First-principles data

Compound & Symmetry & System & Method & Result \\
\hline
AlGeO3 & P-31m & - & DFT-r2SCAN & lattice thermal conductivity along the most conductive direction at 300 K (BTE, r2SCAN) 50.64 W m-1 K-1; increase in κ_L from natural abundance to isotopically pure at 300 K in r2SCAN 3.74 % \\
Sr₂SeS & R3̄m, no. 166 & - & DFT-r2SCAN & lattice thermal conductivity along the most conductive direction at 300 K (BTE, r2SCAN) 7.29 W m-1 K-1 \\
Rb₃AuSn₄ & Pmmn, no. 59 & - & r²SCAN+rVV10 & lattice thermal conductivity along the most conductive direction at 300 K (BTE, r2SCAN) 0.87 W m-1 K-1 \\
Ca₆HfO₈ & Fm3̄m, no. 225 & - & DFT-r2SCAN & lattice thermal conductivity along the most conductive direction at 300 K (BTE, r2SCAN) 7.53 W m-1 K-1 \\
Pr2O2Se & P-3m1 & - & DFT-r2SCAN & lattice thermal conductivity along the most conductive direction at 300 K (BTE, r2SCAN) 14.80 W m-1 K-1 \\
half-Heusler ErNiBi & F4̄3m, no. 216 & - & DFT-r2SCAN & lattice thermal conductivity along the most conductive direction at 300 K (BTE, r2SCAN) 11.90 W m-1 K-1 \\
Cd₅SeS₄ & I4̄, no. 82 & temperature: 300 & r²SCAN+rVV10 & lattice thermal conductivity along the most conductive direction at 300 K (BTE, r2SCAN) 8.36 W m-1 K-1; κ_L (avg., isotopically pure, 300 K, r2SCAN-BTE) 8.01 W m-1 K-1; r2SCAN BTE 4ph share of heat-carrying phonon scattering at T = 300 K 30.6 %; mean free path above which phonons carry half of the heat at 300 K (Boltzmann transport, r²SCAN) 185.8 nm; a-axis lattice thermal conductivity at 300 K (r2SCAN, phonon BTE) 8.36 W m-1 K-1; b-axis lattice thermal conductivity at 300 K from the Boltzmann transport equation with r2SCAN 8.36 W m-1 K-1 \\
Cd2SeS & I-42d & temperature: 300 & DFT-r2SCAN & lattice thermal conductivity along the most conductive direction at 300 K (BTE, r2SCAN) 8.11 W m-1 K-1; κ_L (avg., isotopically pure, 300 K, r2SCAN-BTE) 8.08 W m-1 K-1; r2SCAN BTE 4ph share of heat-carrying phonon scattering at T = 300 K 36.6 %; mean free path above which phonons carry half of the heat at 300 K (Boltzmann transport, r²SCAN) 245.0 nm; a-axis lattice thermal conductivity at 300 K (r2SCAN, phonon BTE) 7.84 W m-1 K-1; b-axis lattice thermal conductivity at 300 K from the Boltzmann transport equation with r2SCAN 7.84 W m-1 K-1 \\
MgBeS₂ & I4̄2d, no. 122 & - & DFT-r2SCAN & lattice thermal conductivity along the most conductive direction at 300 K (BTE, r2SCAN) 25.51 W m-1 K-1 \\
KTaWO₆ & Ima2, no. 46 & - & DFT-r2SCAN & lattice thermal conductivity along the most conductive direction at 300 K (BTE, r2SCAN) 1.86 W m-1 K-1 \\
Ba₂Sr₂CaTi₅O₁₅ & Pm, no. 6 & - & DFT-r2SCAN & lattice thermal conductivity along the most conductive direction at 300 K (BTE, r2SCAN) 4.00 W m-1 K-1 \\
La2MgTiO6 & P21/c & - & DFT-r2SCAN & lattice thermal conductivity along the most conductive direction at 300 K (BTE, r2SCAN) 4.82 W m-1 K-1 \\
Ag2BeGeO4 & I-4 & - & DFT-r2SCAN & lattice thermal conductivity along the most conductive direction at 300 K (BTE, r2SCAN) 1.94 W m-1 K-1 \\
CuBeGaSe₃ & I4̄2d, no. 122 & temperature: 300 & DFT-r2SCAN & lattice thermal conductivity along the most conductive direction at 300 K (BTE, r2SCAN) 9.70 W m-1 K-1; κ_L (avg., isotopically pure, 300 K, r2SCAN-BTE) 9.05 W m-1 K-1; r2SCAN BTE 4ph share of heat-carrying phonon scattering at T = 300 K 9.3 %; mean free path above which phonons carry half of the heat at 300 K (Boltzmann transport, r²SCAN) 216.6 nm; a-axis lattice thermal conductivity at 300 K (r2SCAN, phonon BTE) 9.70 W m-1 K-1; b-axis lattice thermal conductivity at 300 K from the Boltzmann transport equation with r2SCAN 9.70 W m-1 K-1 \\
CoNbO4 & I41md & temperature: 300 & r²SCAN+rVV10 & lattice thermal conductivity along the most conductive direction at 300 K (BTE, r2SCAN) 11.94 W m-1 K-1; κ_L (avg., isotopically pure, 300 K, r2SCAN-BTE) 11.68 W m-1 K-1; r2SCAN BTE 4ph share of heat-carrying phonon scattering at T = 300 K 4.6 %; mean free path above which phonons carry half of the heat at 300 K (Boltzmann transport, r²SCAN) 39.0 nm; a-axis lattice thermal conductivity at 300 K (r2SCAN, phonon BTE) 11.94 W m-1 K-1; b-axis lattice thermal conductivity at 300 K from the Boltzmann transport equation with r2SCAN 11.94 W m-1 K-1 \\
double perovskite Ba₂InNbO₆ & - & - & DFT-r2SCAN & lattice thermal conductivity along the most conductive direction at 300 K (BTE, r2SCAN) 5.65 W m-1 K-1 \\
Mg₂PN₃ & Cmc2₁, no. 36 & - & DFT-r2SCAN & lattice thermal conductivity along the most conductive direction at 300 K (BTE, r2SCAN) 30.62 W m-1 K-1 \\
CuZn₂GaTe₄ & I4̄2m, no. 121 & - & DFT-r2SCAN & lattice thermal conductivity along the most conductive direction at 300 K (BTE, r2SCAN) 12.27 W m-1 K-1; increase in κ_L from natural abundance to isotopically pure at 300 K in r2SCAN 2.49 % \\
Zn₂Al₂S₅ & C2, no. 5 & temperature: 300 & DFT-r2SCAN & lattice thermal conductivity along the most conductive direction at 300 K (BTE, r2SCAN) 10.14 W m-1 K-1; κ_L (avg., isotopically pure, 300 K, r2SCAN-BTE) 9.08 W m-1 K-1; r2SCAN BTE 4ph share of heat-carrying phonon scattering at T = 300 K 6.3 %; mean free path above which phonons carry half of the heat at 300 K (Boltzmann transport, r²SCAN) 209.2 nm; a-axis lattice thermal conductivity at 300 K (r2SCAN, phonon BTE) 10.14 W m-1 K-1; b-axis lattice thermal conductivity at 300 K from the Boltzmann transport equation with r2SCAN 8.01 W m-1 K-1 \\
Ag₂MgGeTe₄ & I4̄, no. 82 & temperature: 300 & r²SCAN+rVV10 & lattice thermal conductivity along the most conductive direction at 300 K (BTE, r2SCAN) 0.92 W m-1 K-1; κ_L (avg., isotopically pure, 300 K, r2SCAN-BTE) 0.89 W m-1 K-1; r2SCAN BTE 4ph share of heat-carrying phonon scattering at T = 300 K 27.6 %; mean free path above which phonons carry half of the heat at 300 K (Boltzmann transport, r²SCAN) 34.4 nm; a-axis lattice thermal conductivity at 300 K (r2SCAN, phonon BTE) 0.92 W m-1 K-1; b-axis lattice thermal conductivity at 300 K from the Boltzmann transport equation with r2SCAN 0.92 W m-1 K-1 \\
RbMoSbO₆ & Ima2, no. 46 & - & DFT-r2SCAN & lattice thermal conductivity along the most conductive direction at 300 K (BTE, r2SCAN) 2.37 W m-1 K-1 \\
chalcopyrite AgAlTe₂ & - & - & r²SCAN+rVV10 & lattice thermal conductivity along the most conductive direction at 300 K (BTE, r2SCAN) 1.53 W m-1 K-1 \\
BaAg₂SnS₄ & I222, no. 23 & - & DFT-r2SCAN & lattice thermal conductivity along the most conductive direction at 300 K (BTE, r2SCAN) 0.81 W m-1 K-1 \\
spinel Lu₂CdSe₄ & - & - & r²SCAN+rVV10 & lattice thermal conductivity along the most conductive direction at 300 K (BTE, r2SCAN) 3.86 W m-1 K-1 \\